DFT results

Calculations on the point defect W$_{Ga}$ in monoclinic Ga$_{2}$O$_{3}$ (6-fold O-coordinated Ga site, mean distance 2.00 Å, total magnetic moment 2 μB for q = +1 and 3 μB for q = 0) with HSE06 (remark: the carrier changes its orbital on the way; from an extrapolated curve; such barriers missed their lab check, and real ones can be far lower) yield an activation barrier for capture of an electron at charge +1, Marcus model of 0.16 eV.

With r²SCAN on r²SCAN+rVV10 geometries, we obtain for an O atom (in C4MoO4; bonded to C; O-C 1.17 Å; one of 2 alike) of reacted Mo(CO)6 (split into C4MoO4 (on Ir) and 2 × CO (on Ir)) on bare Ir(111) (coverage 0.98 per nm²) (remark: other products may be lower) a ground-state QTAIM charge of O of -1.14 e, a QTAIM charge of O in the presence of the core hole, including the hole's charge of -0.74 e, an adsorbate's uptake of Bader electrons in response to core ionisation (overstates the charge transfer) of 0.85 and a difference between the highest and lowest initial-state O 1s shifts of like atoms of 0.32 eV.

With RPBE ΔSCF on r²SCAN+rVV10 geometries, we obtain for a C atom (bonded to H, N and C, and to Rh of the surface; one of 2 alike) of intact adsorbed pyridine on clean Rh(111) surface (areal coverage of 1.01 per square nanometer) (remark: not checked against measurements) a core-level C 1s binding-energy shift (relative to C bonded to H, N and C in gaseous pyridine, after adding the adsorbate-free surface's work function) of -1.44 eV.

With PBE0-D3(BJ), we obtain for the gas-phase reaction AlH2(iPr-amd) → AlH2(CH3CH(CH3)NC(CH3)NCHCH3) + CH3 (iPr-amd: N,N'-diisopropylacetamidinate) (remark: not checked against measurements; a structure keeps a stray imaginary mode) an enthalpy of reaction at 298 K of 308.0 kJ mol⁻¹ and a reaction entropy change, ΔS$_{r}$, at 298 K and 1 bar of 180 J/(mol K).

With HSE06, we obtain for Li$_{Zn}$–Zn$_{Ga}$ in InGaZnO$_{4}$ (P2/m, No. 10) (no cation disorder, lowest-energy defect geometry at each charge) (remark: the supercell may bias an open shell's anisotropy; a charge isn't stable at this strain; not checked against measurements) a change in defect formation energy at +2% biaxial strain in the (001) plane for charge state +1, with the Fermi level at the VBM of 46 meV.

With transition-state theory on ωB97M-V//r²SCAN+rVV10, we obtain for the reaction Mo(CO)6 → Mo(CO)5* + CO at a full inhibitor layer of (dimethylamino)dimethyl(octyl)silane (bound by SiMe2(nOct)(NMe2) + H* → SiC10H23* + C2H7N; 2.7 per nm²), less one molecule per cell, on amorphous Al$_{2}$O$_{3}$ with 7.2 OH/nm² (supercell area 1.11 nm², p$_{gas}$ = 10 Pa) (remark: not checked against measurements; an unconfirmed saddle; one patch of a glass that a learned potential made; the separated products may be too high; the slab has a lower form; with estimated vibrations) a common logarithm of the net per-site reaction rate in s⁻¹ at 150 °C, competition from other reactions ignored of -14.6, a common logarithm of the net per-site reaction rate in s⁻¹ at 250 °C, competition from other reactions ignored of -11.9 and a common logarithm of the net per-site reaction rate in s⁻¹ at 350 °C, competition from other reactions ignored of -10.0.

Calculations on ZrCl$_{4}$ adsorbed on fluorinated bixbyite In$_{2}$O$_{3}$(111) with 3.4 bridging F per nm² (non-dissociative adsorption, θ = 0.56 nm⁻²) with rev-vdW-DF2//r²SCAN+rVV10 (remark: not checked against measurements; a bond of the surface opens) yield an adsorption energy (negative if bound) of -2.10 eV.

Calculations on the Ti(CH$_{3}$NCH$_{2}$)* ⟶ Ti* + CH$_{3}$NCH$_{2}$* dissociation on the Al-terminated (110) facet of Al$_{3}$Ti with r²SCAN+rVV10//rev-vdW-DF2 (remark: the same calculation in rev-vdW-DF2 missed its lab check) yield an intrinsic activation energy of the surface step, from the adsorbed reactant of 1.47 eV.